We ran PBEsol+D3(BJ) on rutile GeO2 in P42/mnm (+0.5% biaxial strain in the (001) plane) and found that its E(ε) − E(0) is 0.470 meV per atom and its average in-plane stress (σxx + σyy)/2 (tensile > 0) is 1.943 GPa.
When BaSrZr2O6 in P4/mmm (+3.6% biaxial strain in the (001) plane) is calculated with r2SCAN, the E(ε) − E(0) is 38.38 meV per atom and the average in-plane stress (σxx + σyy)/2 (tensile > 0) is 11.12 GPa.
When BaSrTi2O6 in P4mm (+1.6% uniaxial strain along [110]) is calculated with PBEsol, the E(ε) − E(0) is 2.434 meV per atom and the σ_uniaxial (tensile > 0) is 4.274 GPa.
We ran PBEsol on ScCu3In2O6 in C2/m (+1% uniaxial strain along [010]) and found that its E(ε) − E(0) is 0.515 meV per atom and its σ_uniaxial (tensile > 0) is 1.402 GPa.
We ran PBEsol+D3(BJ) on zinc-blende ZnS in F-43m (+0.75% biaxial strain in the (110) plane) and found that its E(ε) − E(0) is 1.119 meV per atom and its average in-plane stress (σxx + σyy)/2 (tensile > 0) is 1.175 GPa.
When GeHf2O6 in C222 (+1% biaxial strain in the (100) plane) is calculated with PBE, the E(ε) − E(0) is 1.039 meV per atom and the average in-plane stress (σxx + σyy)/2 (tensile > 0) is 0.818 GPa.
When TiW in Pm-3m (+1% biaxial strain in the (001) plane, other dimensions held) is calculated with EAM (force field), the E(ε) − E(0) is 5.324 meV per atom and the average in-plane stress (σxx + σyy)/2 (tensile > 0) is 5.062 GPa.
When Ga3AlP3As in R3m (+1% biaxial strain in the (0001) plane) is calculated with PBEsol, the E(ε) − E(0) is 2.193 meV per atom and the average in-plane stress (σxx + σyy)/2 (tensile > 0) is 1.778 GPa.
We ran PET-OMAD-S (machine-learned potential) on 8H-SiC (+1% uniaxial strain along [1-100], other dimensions held) and found that its E(ε) − E(0) is 1.532 meV per atom and its σ_uniaxial (tensile > 0) is 4.650 GPa.
When Zn5S3Se2 in R3m (+3% biaxial strain in the (10-10) plane, other dimensions held) is calculated with PBE, the E(ε) − E(0) is 18.82 meV per atom and the average in-plane stress (σxx + σyy)/2 (tensile > 0) is 4.274 GPa.
We ran MACE-MPA-0 (machine-learned potential) on Cd5SeTe4 in R3m (+0.8% biaxial strain in the (0001) plane) and found that its E(ε) − E(0) is 0.892 meV per atom and its average in-plane stress (σxx + σyy)/2 (tensile > 0) is 0.500 GPa.
We ran SevenNet-0 (machine-learned potential) on HfZrGe2O8 in I-4 (-2.25% biaxial strain in the (001) plane, other dimensions held) and found that its E(ε) − E(0) is 18.98 meV per atom and its average in-plane stress (σxx + σyy)/2 (tensile > 0) is -13.32 GPa.
When HfPtSi in Pnma (+2% biaxial strain in the (001) plane) is calculated with PBEsol, the E(ε) − E(0) is 13.81 meV per atom and the average in-plane stress (σxx + σyy)/2 (tensile > 0) is 6.838 GPa.
We ran rev-vdW-DF2 on 2H-MoTe2 in P6_3/mmc (+1% uniaxial strain along [11-20]) and found that its E(ε) − E(0) is 0.838 meV per atom and its σ_uniaxial (tensile > 0) is 1.099 GPa.
We ran r2SCAN on CsCl-type RbBr in Pm-3m (+1.5% uniaxial strain along [110]) and found that its E(ε) − E(0) is 0.492 meV per atom and its σ_uniaxial (tensile > 0) is 0.321 GPa.
When HfWTi2O8 in Imm2 (-1.6% uniaxial strain along [010]) is calculated with SevenNet-l3i5 (machine-learned potential), the E(ε) − E(0) is 3.153 meV per atom and the σ_uniaxial (tensile > 0) is -5.489 GPa.